Q: What does r2SCAN give for CdZnSi2As4 in I-4?
A: The density is 4.88 g/cm³, the energy above competing phases is 12 meV/atom and the cohesive energy is 3.15 eV/atom.

Task: estimate the r2SCAN+rVV10 result for CdSnF6 in P42/n.
Answer: magnetic moment 0.00 μB/atom

Task: estimate the r2SCAN result for Zr5CuGe3 in P63/mcm.
Answer: volume 18.7 Å³/atom

Q: What does r2SCAN give for NiSn3V16O48 in P1?
A: The magnetic moment is 0.00 μB/atom.

Task: estimate the r2SCAN result for the (010) surface of MnFe2Al2 in Cmmm.
Answer: surface energy 1.89 J/m2

Task: estimate the r2SCAN+rVV10 result for Sn4TeBr6 in R3.
Answer: calculated band gap 1.88 eV

Task: estimate the G0W0 with spin-orbit coupling result for Ge2TeI2 in R-3m.
Answer: calculated band gap 1.45 eV

Q: What does r2SCAN give for the (001) surface plane of Hf2TiOs2Pd2 in I4/mmm (remark: on (001), O next to Pd, H to Hf and Pd)?
A: The energy of H2O's fragments side by side in r2SCAN is -0.31 eV.

Task: estimate the r2SCAN, against HSE06's band edges result for O-site N in TeSeO4 in Ima2.
Answer: defect's classical barrier to capture 1.25 eV and peak energy of the acceptor's emission 2.27 eV

Task: estimate the r2SCAN result for Ti6RhGa in Pmna.
Answer: shear modulus 52 GPa and Young's modulus 139 GPa

Task: estimate the r2SCAN result for LiCu2MgAlTe4 in Pnma.
Answer: volume 25.8 Å³/atom

Task: estimate the r2SCAN result for BaZrP2 in P4/nmm.
Answer: volume 28.8 Å³/atom